First-principles data

At the ωB97M-V/SMD//B3LYP-D4 with no outer waters level, [Sn(NH₃)(H₂O)₄]²⁺ in aqueous solution (roughly square pyramidal, singlet) shows an intrinsic atomic orbital partial charge on tin of 1.20 e, an intrinsic atomic orbital charge on the ammonia ligand of 0.28 e, an average IAO charge per water ligand of 0.13 e and an IAO charge on the most positive H of 0.435 e.